Simulation summary

Ca2Pd2Al [C2/c] was studied in r2SCAN, where its elastic stiffness constant C11 equals 112 GPa, its elastic stiffness constant C12 equals 45.3 GPa, its elastic stiffness constant C13 equals 53.0 GPa, its elastic stiffness constant C22 equals 97.0 GPa, its elastic stiffness constant C23 equals 45.5 GPa and its elastic stiffness constant C33 equals 109 GPa.